Fe2As (space group P4/nmm, tetragonal), (001) slab, 11.6 Å film | SevenNet-l3i5 (machine-learned potential) | E_surf 0.54 J m-2
Cu3AgO2 (space group R-3m, rhombohedral) | LDA (remark: doubtful: the cell and its end members may not have kept one structure) | excess enthalpy over a mechanical mixture of Pn-3m Cu2O and Pn-3m Ag2O -31.89 meV atom⁻¹
TiMoCo (space group Ima2, orthorhombic), (010) slab, 5.8 Å film | PBEsol | E_surf 2.95 J m-2
CaZn3Se4 (space group Amm2, orthorhombic), (010) slab, 5.1 Å film | PBE | E_surf 0.96 J m-2
LaYO3 (space group P2_1/m, monoclinic) | PBE | lattice parameter a 5.983 Å | unit-cell parameter b 3.785 Å | c-axis lattice parameter 6.689 Å | ρ_calc 6.048 g/cm³ | average nearest-neighbor distance ⟨dNN⟩ 2.294 Å | β angle of the conventional unit cell 90.89 °
WMoS2Se2 (space group Cm, monoclinic), 2D sheet, 5 layers | r2SCAN+D3(BJ) | hole eff. mass (directional harmonic avg.) 0.819 m₀
SrNi2As2 (space group I4/mmm, tetragonal), (101) slab, 3.8 Å film | PBEsol | average nearest-neighbor distance ⟨dNN⟩ 2.405 Å | separation of the film's two opposite outermost atomic planes 2.973 Å | closest atom–atom distance 2.271 Å
LaRu3SiSb (space group P-6m2, hexagonal), (11-20) slab, 11.5 Å film | optB88-vdW (remark: doubtful: it includes the strain energy of another functional's geometry) | E_surf 1.52 J m-2
Ta2Nb3CN4 (space group I4/mmm, tetragonal), (110) slab, 4.4 Å film | r2SCAN (remark: doubtful: it includes the strain energy of another functional's geometry) | E_surf 1.27 J m-2
TiSnSe4 (space group P3m1), neutral Sn vacancy, 24-atom cell | optB88-vdW | calculated energy separation between the highest filled and lowest empty states 0.041 eV
PbBrI (space group R3m, rhombohedral), 2D sheet, 3 layers | HSE06@PBE (remark: doubtful) | CBM depth below vacuum 3.60 eV
Hf2ZrCN2 (space group I4/mmm, tetragonal), (001) slab, 13.9 Å film | MACE-MPA-0 (machine-learned potential) | E_surf 1.38 J m-2
FeCo2 (space group P-3m1), (0001) surface, 12.3 Å film | PBE | average nearest-neighbor distance ⟨dNN⟩ 2.499 Å | separation of the film's two opposite outermost atomic planes 10.25 Å | closest atom–atom distance 2.486 Å
GaAl2PAs2 (space group Cm, monoclinic), neutral antisite P on the Ga sublattice (PGa), 36-atom cell, from the pure elements | MACE-MPA-0+D3(BJ) (machine-learned potential) | formation energy 1.73 eV
MgCdTe2 (space group P3m1, trigonal), neutral Mg vacancy (VMg), 36-atom cell, from the pure elements | r2SCAN | formation energy 4.23 eV
Au5CuSn6 (space group R-3), neutral N interstitial, 24-atom cell, from the pure elements | WC (remark: doubtful: it includes the strain energy of another functional's geometry) | formation energy 1.62 eV
ZrTiN2 (space group P4/mmm, tetragonal), (110) slab, 8.9 Å film | PBE | work function Φ 2.30 eV
FeAlF5 (space group Immm) | PBE | calculated band gap 0.55 eV
Bi2Sb2Se3S3 (space group Cm, monoclinic) | HSE06 | calculated band gap 0.45 eV
Zr2As3P (space group Pm), Hf substituting for Zr (site 4 of 4), 25% Hf | PBE | density of states within about 0.4 eV of the Fermi energy 0.185 states/eV per atom
SrCuSb (space group P6_3/mmc, hexagonal), neutral Cu vacancy (VCu), 24-atom cell, from the pure elements | r2SCAN | formation energy 0.24 eV
Ti4InC2Sb (space group P-6m2), neutral Ti-on-Sb antisite, 32-atom cell | PBE | mean radial displacement of the defect's first coordination shell (positive outward) 0.008 Å | max. displacement of host atoms 0.055 Å
CuO (space group P4_2/mmc, tetragonal), (101) slab, 10.2 Å film | PBE+D3(BJ) | density of states within about 0.2 eV of the Fermi energy 0.625 states/eV per atom
LaRu2Al2B (space group P4/mmm, tetragonal) | PBEsol | density of states within about 0.4 eV of the Fermi energy 0.407 states/eV per atom
rh-In2O3, (0001) slab, 4.8 Å film | r2SCAN+D4 | calculated minimum vertical band gap 1.661 eV; vs expt.: bulk In2O3 (cubic, Ia-3): band gap = 2.8 eV
BaSrTi2O6 (space group Pmm2, orthorhombic) | B3LYP | calculated band gap 3.86 eV; vs expt.: Ba0.5Sr0.5TiO3 (alloy, Pm-3m): optical gap = 3.96 eV (film)
fcc Pd, (111) slab, 17.9 Å film | MACE-MPA-0 (machine-learned potential) | E_surf 1.35 J m-2; vs expt.: Pd (fcc, Fm-3m): mean surface energy = 2.1 J/m²
TaNb3O8 (space group Cmmm, orthorhombic) | MACE-MPA-0 (machine-learned potential) | Hill-averaged shear modulus GH 75.38 GPa | isotropic Young's modulus in the Voigt–Reuss–Hill (VRH) scheme 204.7 GPa | Hill-averaged Poisson ratio 0.357 | isotropic aggregate VP 7.141 km s⁻¹ | shear sound speed (polycrystalline) 3.363 km s⁻¹ | elastic-constant Debye temperature TD 489.5 K
CoAl, (001)-oriented film, about 12 Å thick (on the ordered crystal's own axes) | RPBE | magnetic moment per atom 0.23 Bohr magnetons per atom
ZrHfSi2 (space group P2_1/m, monoclinic) | PBEsol | atomic volume 17.0 Å3/atom
IrRh (space group Pmmm, orthorhombic), (110) slab, 4.4 Å film | PBE | E_surf 2.17 J m-2
corundum-type Ti2O3 (space group R-3c, rhombohedral), (0001) slab, 7.0 Å film | revPBE | density of states within about 0.2 eV of the Fermi energy 1.264 states/eV per atom